Simulation summary

Within r2SCAN with HSE06 band edges, the point defect N_{As} in orthorhombic ZnAs is found to have a transition level ε(2-/0) measured from the VBM of 0.72 eV and a transition level ε(2-/0) measured down from the CBM of 0.18 eV.
The point defect Al_{Mg} in ordered Mg₀.₂Cd₀.₈Se (space group I-4) (in the growth that favours it most) was studied in r2SCAN+rVV10 with HSE06 band edges, where its formation energy with the Fermi level at midgap equals -0.68 eV.
CaScIrO₆(0001) (space group P-31c) (terminated by half a plane of Ca, with 3 O beneath) was studied in DFT (r2SCAN), where its tensile surface stress τ averaged over in-plane directions equals -1.9 N/m.
Within PBE0, C on Si's site next to Sn on Si's site in alpha-quartz SiO2 (space group P3221) (remark: the host may rearrange around C_Si–Sn_Si(-1)) is found to have a transition level ε(-/0) measured from the VBM of 6.23 eV.
Within r2SCAN+rVV10, the (102) surface of Ag2CdSnSe4 (space group I-42m) (ending in Ag2CdSnSe4 over Ag2CdSnSe4, from the bulk band edges) is found to have an ionisation energy of 5.60 eV.
The point defect V_{O} in Na₃AgO₂ (space group Ibam) was studied in r2SCAN with HSE06 band edges (remark: further charges may be stable), where its transition level ε(0/+) measured from the VBM equals 0.84 eV and its transition level ε(0/+) measured down from the CBM equals 1.43 eV.
Cs₅FeO₄(100) (space group P2₁/c) (Cs-terminated, with O and Cs beneath, from the bulk band edges) was studied in r2SCAN+U+rVV10 (remark: The ionisation energy lies outside the usual range, so it may be wrong), where its ionisation energy equals 1.38 eV.
Within hybrid DFT (HSE06), the Al_{Si}–Si_{Hf} center in HfSiO₄ (space group I4₁/amd) (remark: Al_Si–Si_Hf can rearrange into a lower defect) is found to have a transition level ε(-/0) measured from the VBM of 0.99 eV, a transition level ε(-/0) measured down from the CBM of 6.25 eV, a transition level ε(2-/-) measured from the VBM of 5.60 eV, a transition level ε(2-/-) measured down from the CBM of 1.64 eV, a transition level ε(3-/2-) measured from the VBM of 5.94 eV and a transition level ε(3-/2-) measured down from the CBM of 1.30 eV.
Zr₂Co₃Ir(0001) (space group R-3m) (terminated by half a plane of Zr, with 3 Co beneath) was studied in DFT (r2SCAN), where its electron work function equals 3.36 eV.
An isolated As impurity in Rh₄Si₅ (space group P2₁/m) was studied in DFT (r2SCAN) (remark: it replaces Si; with a chemical potential of -0.1 eV for the replaced atom), where its solution enthalpy referenced to the pure solute element equals 0.43 eV.
Within r2SCAN+rVV10 with HSE06 band edges, the point defect Bi_{Se} in YBiSe₃ (space group P2₁/m) (site 2e at 0.75 0.25 -0.02) (remark: further charges may be stable) is found to have a zero-phonon energy for electron capture at a centre of charge 0 of 1.15 eV, a Franck–Condon shift for electron capture at charge 0 of 0.28 eV, a mean phonon energy Eph for capture of an electron by the 0 charge state of 16 meV, a Huang–Rhys factor (lower bound) for electron capture in the 0 charge state of 18.2, a classical barrier for electron capture by multiphonon emission at a center of charge 0 of 0.66 eV and a peak emission energy Eem for electron capture at charge 0 (if radiative) of 0.86 eV.
NaICl₄ (space group C2/c) was studied in r2SCAN+rVV10, where its monolayer ionization energy equals 7.54 eV, its single-layer electron affinity equals 4.80 eV, its overall nucleus-to-nucleus thickness of the 2D sheet equals 5.41 Å, its interlayer spacing in the crystal equals 7.01 Å and its nearest atom-pair distance across the interlayer gap equals 3.50 Å.
Within r2SCAN+rVV10, CuP₁₀(-111) (space group P-1) (P-terminated, with 2 Cu beneath) is found to have a surface relaxation Δz of the outer P atoms (relative to the slab center, outward positive) of 0.07 Å.
Within r2SCAN+U, a random solid solution of La₂NiPt₀.₇₅Mn₀.₂₅O₆ (space group P2₁/c) is found to have a mixing enthalpy ΔH_mix of 3.8 meV atom⁻¹, a solid-solution interaction parameter W of 0.200 eV per shared site, a net spin magnetization of 0.28 μB per atom, a ρ of 8.00 g cm⁻³ and an excess volume over the linear Vegard interpolation between end members of 0.1 %.
The (010) surface of SmTiO3Cl (space group C2/m) (ending in SmTiO3Cl over SmTiO3Cl) was studied in DFT (r2SCAN) (remark: 4f levels left out), where its energy of occupied surface states above the valence band maximum equals 0.50 eV and its tensile surface stress τ averaged over in-plane directions equals 1.0 N/m.
Within hybrid DFT (HSE06), RbAuO(001) (space group I4/mmm) (RbAuO-terminated, with RbAuO beneath, from the bulk band edges) is found to have an ionisation energy of 4.62 eV.